- Ta5Mo [P-3m1], (10-10) surface, 15.9 Å film: DFT-LDA (remark: doubtful: it includes the strain energy of another functional's geometry) surface energy 3.41 J/m²
- NbW3Se5Te3 [P3m1], neutral Li interstitial, 36-atom cell: r2SCAN+rVV10 largest shift of a host atom 0.157 Å
- Ni2SnSb (100) [Pmmn, orthorhombic], 11.9 Å film: r2SCAN meta-GGA mean distance to the nearest neighbour 2.519 Å, distance between the film's outermost nuclei 10.03 Å, shortest distance between two atoms 2.462 Å
- ZrTa2Al4 (101) [I4/mmm, tetragonal], 8.4 Å film: DFT (PBEsol) surface energy 2.11 J/m²
- alpha-cristobalite germania (100) [P41212, tetragonal], 12.5 Å film: DFT (PBEsol) surface energy 0.49 J/m²
- Au7Al5 [C2/m, monoclinic], Au-site Ag (next to 4 Al and 9 Au), 1 in 21: r2SCAN meta-GGA density of states within about 0.4 eV of the Fermi level 0.257 states/eV per atom
- ZrPt6Zn5 (010) [Cmmm, orthorhombic], 12.0 Å film: r2SCAN meta-GGA work function 4.78 eV
- CuAl5, (110) film, about 9 Å thick ({111} on the underlying cubic axes), with In for the outermost Al: DFT (PBEsol) mean distance to the nearest neighbour 2.742 Å, height between the outermost atoms 10.07 Å, distance from a replaced site to the nearest atom of the rest of the film 2.763 Å
- Ti4BiN2S [P-6m2, hexagonal], neutral Ti vacancy (site 2 of 2), 32-atom cell, from the pure elements: r2SCAN meta-GGA (remark: doubtful) formation energy 1.71 eV
- Sr4Mg3 [Cmmm], Cu substituting for Mg, 1 in 12: r2SCAN meta-GGA substitution energy 0.87 eV
- Cr3Si4 (110) [I4/mmm, tetragonal], 8.5 Å film: HSE06 hybrid DFT (remark: doubtful: it includes the strain energy of another functional's geometry) surface energy 2.12 J/m²
- Fe2Pt5Ni3 [P4/mmm, tetragonal], Pt-site Ir (site 2 of 3), 20% Ir: HSE12s density of states within about 0.4 eV of the Fermi level 0.305 states/eV per atom, spin polarisation near the Fermi level -26.87 %, net spin moment of the cell 13.12 μB, largest spin moment on one atom 3.619 μB
- TaAu2Cu (110) [P4mm, tetragonal], 8.1 Å film: DFT (PBEsol) work function 4.71 eV
- Li2IrI3Br3 [P1, triclinic]: DFT (PBEsol) density of states within about 0.4 eV of the Fermi level 0.620 states/eV per atom
- cesium tetrafluoroarsenate(III) (CsAsF4) [C2, monoclinic]: r2SCAN+SOC (remark: doubtful: it includes the strain energy of another functional's geometry) formation energy -2.58 eV per atom
- γ′-trinickel aluminide [Pm-3m, cubic], Ni-site Au, 1 in 24: rev-vdW-DF2 density of states within about 0.4 eV of the Fermi level 0.952 states/eV per atom, spin polarisation near the Fermi level -21.06 %, net spin moment of the cell 4.613 μB, largest spin moment on one atom 0.266 μB
- Mg5Ag4Zn [P4/mmm, tetragonal], neutral Zn vacancy, 40-atom cell, from the pure elements: r2SCAN meta-GGA (remark: doubtful) formation energy 0.47 eV
- FeAl6 [Cmcm, orthorhombic], Fe-site Mn, 1 in 4: DFT (PBEsol) density of states within about 0.4 eV of the Fermi level 0.323 states/eV per atom
- Mg12AuIn3 [P4/mmm, tetragonal], In-site Cd (site 1 of 2), 1 in 6: r2SCAN meta-GGA lattice constant a 4.409 Å, lattice constant c 17.52 Å, mean distance from the doped site to its 12 nearest neighbours 3.129 Å, change in volume per atom -0.404 %
- Sr2Zn2GeSn (11-20) [P-6m2, hexagonal], 6.7 Å film: DFT (PBEsol) surface energy 0.96 J/m²
- Mn2NiO8 [P-3], sheet, 3 layers: r2SCAN+rVV10 ionization energy 8.12 eV
- Zr6Ru2LiZn3 [I4mm, tetragonal]: r2SCAN meta-GGA bulk modulus 122 GPa
- BaTiAs2O8 [P-3, trigonal], As-site P, 1 in 6: DD-r2SCANH calculated widest gap near the Fermi level 5.905 eV, calculated gap between filled and empty levels 5.905 eV
- TiRhZn [Cmcm, orthorhombic]: r2SCAN meta-GGA volume 14.9 Å³ per atom